First-principles data

crystal & space group & theory & result \\
\hline
NaSnN & P6₃mc & DFT (r2SCAN) & static permittivity 12.4 \\
CuAu₄ & I4/m & DFT (r2SCAN) & density 17.12 g/cm³; energy above competing phases 20 meV/atom; states at Fermi level 0.27 per eV per atom \\
NaGaAl & P4/nmm & DFT (r2SCAN) & net moment 0.00 μB/atom \\
La2Cu & Pnma & DFT (r2SCAN) & volume 29.8 Å³/atom \\